Crystal & Symmetry & Theory & Remark & Energy of formation [eV/atom] \\
\hline
Ga$_3$N$_2$P & P31m, #157 & vdW-DF3-opt1 & doubtful: it includes the strain energy of another functional's geometry & -0.36 \\
BiIn$_2$LaTe$_6$ & Cm, #8 & PET-OMat-S (machine-learned potential) & doubtful: it includes the strain energy of another functional's geometry & -0.53 \\